DFT-r2SCAN gives the In_Cd defect in CdHg2S5Zn2 (R3m, rhombohedral) (1 in 4) a lattice constant a of 3.997 angstrom, a unit-cell parameter c of 50.55 angstrom, an average distance from the dopant site to its 4 nearest neighbors of 2.485 angstrom and a relative variation of the volume per atom of 0.529 %.

MACE-MPA-0 (machine-learned potential) gives Pt5TiV4 (P4/mmm, tetragonal) an elastic constant C44 of 134.1 GPa, a Poisson's ratio (Hill) of 0.288, a longitudinal sound speed in the polycrystalline material of 5.257 km/s, a transverse acoustic velocity vT in polycrystalline form of 2.867 km/s and a Debye characteristic temperature from elastic data of 390.4 K.

DFT-PBEsol gives S3Sc2(10-10) (R-3c, rhombohedral) (5.5 Å film) an ionisation energy of 6.69 eV.

r²SCAN+rVV10 gives CoNi2Si6 (C2/m, monoclinic) a computed bandgap of 0.00 eV.

DFT-r2SCAN predicts that CdSeTe4Zn4(11-20) (R3m, rhombohedral) (4.3 Å film) has a conduction band minimum below the vacuum level of 2.99 eV.

DFT-r2SCAN predicts that C2GeSi3(010) (Cm, monoclinic) (9.3 Å film) has a ⟨dNN⟩ of 1.781 angstrom, a vertical distance between the film's topmost and bottommost nuclei of 8.251 angstrom and a shortest interatomic distance of 1.410 angstrom.

DFT-r2SCAN predicts that the Bi_V defect in scheelite-type LuO4V (I41/a, tetragonal) (1 in 4) has a lattice constant a of 5.062 angstrom, a unit-cell parameter c of 10.99 angstrom, an average distance from the dopant site to its 4 nearest neighbors of 1.989 angstrom and a relative variation of the volume per atom of 3.754 %.

DFT-PBEsol predicts that the Mn_Co defect in AlCoCuTa (F-43m, cubic) (1 in 8) (remark: doubtful: the moment doesn't fit the electron count, so bands are partly filled on this k-mesh) has a total spin moment ms of the cell of 1.431 μB and a largest local magnetic moment (spin contribution) of 0.436 μB.

PET-MAD-S 1.6 (machine-learned potential) gives the Pt_Pd defect in Ba8CuPd3 (R-3m, rhombohedral) (1 in 6) a substitution energy of -0.91 eV.

DFT-HSE06 predicts that P2Pt2SrY (P-3m1, trigonal) has a DOS near EF (about ±0.2 eV) of 0.157 states/eV per atom.

WC gives Ca2Mg9Sr (R-3m, rhombohedral) a DOS near EF (about ±0.4 eV) of 0.615 states/eV per atom.

MACE-MPA-0 (machine-learned potential) predicts that the He_i^{0} defect in Cl6Cu2InTl (R-3, rhombohedral) (40-atom cell, from the pure elements) has a defect formation enthalpy ΔHf of 0.00 eV.

DFT-PBEsol gives Al5P2Sb3(100) (Imm2, orthorhombic) (6.2 Å film) a surface energy γ of 0.74 J m-2.

HSE12 gives AsS2Y3(11-20) (P-3m1, trigonal) (7.9 Å film) a computed bandgap of 0.00 eV.

DFT-r2SCAN predicts that AuLa3Zn2(110) (P4/mmm, tetragonal) (5.3 Å film) has a ⟨dNN⟩ of 3.023 angstrom, a vertical distance between the film's topmost and bottommost nuclei of 3.152 angstrom and a shortest interatomic distance of 3.006 angstrom.

DFT-HSE06 predicts that InLaOSe2(110) (Aem2, orthorhombic) (5.3 Å film) has an ionisation energy of 5.94 eV.

PBEsol+DMFT predicts that AlNiRu2SiTi (I4mm, tetragonal) has a computed bandgap of 0.00 eV.

DFT-HSE06 predicts that BiHSrZn(11-20) (P3m1, trigonal) (11.2 Å film) has a conduction band minimum below the vacuum level of 2.83 eV.

DFT-r2SCAN predicts that NiPd2Sn4(10-11) (R-3m, rhombohedral) (3.6 Å film) has a ⟨dNN⟩ of 2.592 angstrom, a vertical distance between the film's topmost and bottommost nuclei of 2.019 angstrom and a shortest interatomic distance of 2.549 angstrom.

HISS gives a (110)-oriented slab of AuIn2Pd (about 12 Å thick, with Cu for the outermost In) a computed bandgap of 0.00 eV.

DFT-r2SCAN gives a neutral Ru vacancy in SrRuO3 (R-3c) (30-atom cell) an average outward relaxation of the first-neighbor shell around the defect of 0.128 angstrom and a max. displacement of host atoms of 0.249 angstrom.

DFT-r2SCAN predicts that Al4CaNi2Sc(010) (Amm2, orthorhombic) (4.0 Å film) has a ⟨dNN⟩ of 2.474 angstrom, a vertical distance between the film's topmost and bottommost nuclei of 2.758 angstrom and a shortest interatomic distance of 2.386 angstrom.

DFT-PBEsol gives Co3Ga2Sn2 (C2/m, monoclinic) (remark: doubtful: it relaxed to a cell whose proportions differ from the given one's by over 8%) a volume of 14.7 Å^3/atom.

DFT-r2SCAN gives LaLi2NaP2 (P-3m1, trigonal) a lattice constant a of 4.326 angstrom and a unit-cell parameter c of 7.109 angstrom.